Q: What does GGA-PBEsol give for Ti₂VMoN₂ in #44 (-3% [001] uniaxial strain)?
A: The volume is 11.5 Å³ per atom.

Task: estimate the DFT-LDA result for LiYRhSb in #216.
Answer: orientationally averaged effective hole mass (harmonic average) 0.322 m_e

Q: What does r²SCAN give for WRh4 in I4/m?
A: The ΔEf is -0.15 eV per atom.

Q: What does r²SCAN give for ordered NbSi₀.₅Ge₀.₅Se in #115?
A: The density of states N(E) averaged over approximately EF ± 0.4 eV is 0.421 states/eV per atom.

Task: estimate the GGA-PBEsol result for In₂AlP₃ in #156.
Answer: volume 23.7 Å³ per atom

Task: estimate the HSE06+D3(BJ) result for Au₂SiTe₃ in #36.
Answer: ΔEf 0.06 eV per atom

Task: estimate the r²SCAN result for ordered Ge₀.₂₅Si₀.₇₅ in #156.
Answer: volume 20.7 Å³ per atom

Task: estimate the PET-OMat-S (machine-learned potential) result for SnGeO4 in Pmn21.
Answer: average κL at 300 K 16.64 W/(m K) and lattice thermal conductivity (κxx + κyy + κzz)/3 at 300 K with one isotope per element 17.12 W/(m K)

Task: estimate the GGA-PBEsol result for Sn2S3Se in Ima2 (-1% biaxial strain in the (001) plane).
Answer: lowest optical phonon frequency at Γ (imaginary shown as negative) 52.53 1/cm, average κL at 300 K 4.964 W/(m K) and lattice thermal conductivity (κxx + κyy + κzz)/3 at 300 K with one isotope per element 5.034 W/(m K)

Q: What does LAK give for Ru₂InSn in #123?
A: The volume is 17.1 Å³ per atom.

Q: What does HSE give for CaAg₂Sn in #123 (remark: without LO-TO splitting)?
A: The highest optical phonon frequency at Γ is 200 1/cm.

Task: estimate the HSE result for CaZrN₂ in #166 (-0.5% (0001) biaxial strain).
Answer: theoretical lowest direct bandgap 2.121 eV